Compound & Symmetry & System & Functional & Remark & Result & experimental value \\
\hline
hexagonal tungsten molybdenum selenide (WMoSe$_4$) & No. 187 & neutral selenium on the tungsten site ($\mathrm{Se_{W}}$), 24-atom supercell, referenced to the pure elements & PBE+D3(BJ) & - & formation energy 4.79 eV & - \\
trigonal Ti$_2$SnCN$_2$ & No. 156 & neutral tin on the titanium site ($\mathrm{Sn_{Ti}}$) (next to 6 N), 24-atom supercell, referenced to the pure elements & PET-MAD-S 1.6 (machine-learned potential) & - & formation energy 5.88 eV & - \\
cubic Na$_3$Bi (110) surface & - & 10.7 Å thick film & PBEsol & - & E$_{surf}$ 0.36 J/m² & - \\
rhombohedral CrCl$_3$ & - & two-dimensional structure, 1L & rev-vdW-DF2 & - & cleavage energy E$_{cl}$ 0.22 J/m² & - \\
W$_2$S$_3$Se & - & two-dimensional structure & HSE06@PBE & - & calculated maximum gap around the Fermi energy 2.456 eV; calculated E$_{LUMO}$ − E$_{HOMO}$ 2.456 eV & - \\
tetragonal copper tin oxide (CuSnO$_2$) & No. 99 & two-dimensional structure, 1L & PBE+D3(BJ) & doubtful & cleavage energy E$_{cl}$ 0.38 J/m² & - \\
Mg5ZnS2Se3Te & Pm & - & PBEsol & - & directionally averaged hole effective mass (harmonic mean) 0.501 mₑ; mixing energy relative to Zn$_6$S$_2$Se$_3$Te and Mg$_6$S$_2$Se$_3$Te in the Pm structure 14.86 meV atom⁻¹ & - \\
titanium sulfide (TiS$_3$) & - & two-dimensional structure & LDA & - & valence band maximum below the vacuum level 5.37 eV & - \\
orthorhombic titanium vanadium manganese boride (TiV$_3$Mn$_4$B$_4$) & No. 38 & - & SevenNet-l3i5 (machine-learned potential) & - & average volume per atom 9.7 Å3/atom & - \\
δ′-NbN & No. 194 & neutral nitrogen interstitial ($\mathrm{N_{i}}$), supercell size: 36 atoms & PBE & - & density of states within about 0.4 eV of the Fermi energy 0.204 states/eV per atom & - \\
ZrTiN2I2 & Pmm2 & Se substituting for I (3-fold site), 1 in 8 & rVV10 & doubtful: it includes the strain energy of another functional's geometry & substitution energy E$_{sub}$ 1.59 eV & - \\
HfWVIrO8 & Pmmm & - & r2SCAN+rVV10 & - & magnetic moment per atom 0.02 μ_B/atom & - \\
trigonal In$_4$Ga$_2$PAs$_5$ & No. 156 & silicon replacing arsenic ($\mathrm{Si_{As}}$) (site 2 of 5), 1 out of 15 & PBE & doubtful: it includes the strain energy of another functional's geometry & substitution energy E$_{sub}$ 1.42 eV & - \\
rock-salt TiN (001) surface & No. 225 & 8.4 Å thick film & vdW-DF & - & calculated VBM–CBM gap 0.00 eV & bulk TiN (rock-salt (B1), Fm-3m): band gap 0 eV (a metal, no gap) \\
Zr-Pt compound ZrPt & - & (001) thin film, ~8 Å thick, outermost Pt replaced by Ni & LDA & - & density of states within about 0.2 eV of the Fermi energy 0.962 states/eV per atom & - \\
In2GaAlAs3P & Cm & (010) surface, 10.3 Å film & PBEsol & - & average nearest-neighbor distance 2.445 Å; slab thickness between the outermost nuclei 8.899 Å; shortest interatomic distance 2.319 Å & - \\